Simulation summary

| formula | case | method | remark | energy of the proposed path's top relative to the gas-phase reactant [eV] |
|---|---|---|---|---|
| the reaction SiH3I* → SiH3* + I* on Mo(321) | - | r2SCAN+rVV10//rev-vdW-DF2 | the same calculation in rev-vdW-DF2 missed its lab check; it probably has a faster way to split; no saddle, as the path falls straight to the products; a reactant or product has no intact minimum | -2.47 |
| O3(ad) → O2(ad) + O(ad) on Cp/Ru(0001) (Cp precoverage 1.9 × 10¹⁴ cm⁻²) | A = 1.59 nm² | rev-vdW-DF2 | this method missed its lab check on clean surfaces' barriers; no saddle, as the path falls straight to the products; a reactant or product has no intact minimum | -3.76 |